Calculated properties

r²SCAN predicts that Tm₂Pd₂Pb [#127] (remark: 4f levels left out) has a computed band gap E_g of 0.00 eV. r²SCAN predicts that Ca₂Sc₄Bi₃O₂ [#139] has a magnetic moment of 0.00 μB/atom.